DFT results

| Crystal | Symmetry | Case | Theory | Remark | Result |
|---|---|---|---|---|---|
| one Zn atom on free-standing monolayer 1H-MoSe2 with O in place of one Se of the upper face | - | - | r2SCAN+rVV10 | this method missed its lab check | binding energy (at its deepest site, against the free atom, positive if bound) 0.47 eV; energy relative to the free atom (at the transition state for passing through) 3.05 eV; energy relative to bulk Zn (at its deepest site) 1.21 eV; energy relative to bulk Zn (at the transition state for passing through) 4.73 eV; energy relative to an adatom on the pristine sheet (at its deepest site) -0.27 eV; energy relative to an adatom on the pristine sheet (at the transition state for passing through) 3.25 eV |
| 4H-CSi | P6_3mc | B_Si–Ga_Si complex, 4H polytype, charge -1, spin 1/2, on the hexagonal site of Si and the hexagonal site of Si, about C1 symmetry, nucleus: Si with 4 C at 1.88 to 1.90 Å, 1.89 Å from the atom with the most spin | hybrid DFT (HSE06) | - | net spin on the atom (in its Voronoi cell) 0.004 electrons; net s spin on the atom (in its PAW sphere) -0.002 electrons; net p spin on the atom (in its PAW sphere) -0.005 electrons; net d spin on the atom (in its PAW sphere) 0.007 electrons |
| a-In-Ga-Zn-O (In:Ga:Zn = 1:4:1) containing an H_i defect | - | 174-atom supercell, sample 7 | HSE06 (relaxed in HSE06) + transition-state theory with r2SCAN prefactors | a learned potential made the glass; the activation energy is too high, to judge by measurements | log10 of the diffusivity's Arrhenius prefactor in cm²/s (charge +1, 100 to 400 °C) -2.0 |
| reaction AlH(EtCp)* → Al(EtCp)* + H* on Al-terminated NiAl(100) | - | - | optB88-vdW//rev-vdW-DF2 | the same calculation in rev-vdW-DF2 missed its lab check; an adsorbate's ring lies on the surface, and has nearly left its metal | activation barrier from the adsorbed reactant 0.67 eV |
| amorphous multicomponent oxide with In, Ga and Zn cations in a mole ratio of 3:1:1 | - | O atom (neighbours Ga at 1.85 Å (which has 4 O), In at 2.11 Å (6 O), In at 2.19 Å (4 O); 2.78 Å from the defect) at interstitial H (charge -1; as H on metal; nearest metals In at 1.8 Å, In at 1.9 Å, In at 3.1 Å, In at 3.3 Å and Ga at 3.4 Å) | HSE06 ΔSCF on r2SCAN geometries | not checked against measurements; a learned potential made the glass; usually not the lowest form at this charge; without the cell's charged background, about 0.2 eV higher per unit of positive charge | core-level O 1s binding-energy shift (relative to its element's mean in the defect-free film) -0.25 eV |
| α-quartz SiO2 | P3221 | Ge on Si's site next to Sn on Si's site, net spin 1 μB at charge -1 and 0 μB at charge -2 | hybrid DFT (HSE06) | the same atoms are lower as another defect; such energies were too low in their lab check | vertical photoionization energy (electron release from charge -2) 2.86 eV; vertical emission energy if radiative (hole capture at charge -2) 4.96 eV |
| CH3CH(CH3)OH on Ir(111) + 2.5 Me-amd/nm² precoverage | - | 1.61 nm² cell, Me-amd: N,N'-dimethylacetamidinate | rev-vdW-DF2 | this method missed its lab check on clean surfaces | adsorption energy (negative if bound) -0.76 eV |
| amorphous multicomponent oxide with In, Ga and Zn cations in a mole ratio of 1:3:6 | - | O atom (bonded to 2 Ga and 1 Zn; 2.70 Å from the defect) at an O vacancy holding one H (charge +1; as H on metal; the missing O was bonded to 1 Ga and 3 Zn; nearest metals Zn at 1.6 Å, Ga at 2.3 Å, Zn at 2.5 Å, Ga at 3.0 Å and Zn at 3.2 Å) | LAK on r2SCAN geometries | such values missed their lab check; a learned potential made the glass | quadrupole coupling C_Q of ¹⁷O 5.83 MHz |
| interstitial H atom near the interface of a HfO2 layer on Si(001) | - | 0.1 Å into the amorphous HfO2 from interface 2, the lower (001) face of Si against HfO2, bonded to 2 Si at charge +1, bonded to 1 Si at charge -1, Fermi level at the VBM of Si, against H2 molecules | hybrid DFT (HSE06) | one site in one model; not checked against measurements | formation energy (charge +1) 0.25 eV; formation energy (charge -1) 1.11 eV |
| bare Ag(111) substrate | - | ordered monolayer of the alcohol C12H26O (R-OH → RO* + ½ H2, R = dodecyl), coverage 3.97 molecules nm⁻², 2 per surface cell | optB88-vdW on rev-vdW-DF2 geometries | this kind of calculation missed its lab check; such changes were mostly too negative; noisy by about 0.05 eV | change in work function on coating -0.84 eV |
| wurtzite AlN | - | Li_Al–V_N complex, charge 0, spin 1/2, about Cs symmetry, nucleus: Al with 4 N at 1.86 to 1.91 Å, 3.0 Å from the atom with the most spin, mean of 2 alike | hybrid DFT (HSE06) | rough, as it's sensitive to the k-mesh; the isotropic part lacks core polarization | isotropic ²⁷Al hyperfine coupling a 10.8 MHz; axial ²⁷Al hyperfine coupling b (A∥ = a + 2b) 0.81 MHz |
| non-crystalline HfO2 carrying 6.7 OH per nm² of surface | - | surface Hf atom (bonded to 6 O, and to O of the adsorbate; 3.3 Å below the adsorbate-free surface's top heavy atom) beside intact adsorbed tBuOH, at a coverage of 0.84/nm² | HSE06 ΔSCF on r2SCAN+rVV10 geometries | its lab check passed, but had no case like this; one small patch, and a learned potential made the glass; its calibration, in a metal, may not carry over; less sure for a transition metal in a compound | core-level Hf 4f7/2 binding energy (from the vacuum level of the adsorbate-free surface, calibrated to one measured line) 20.81 eV |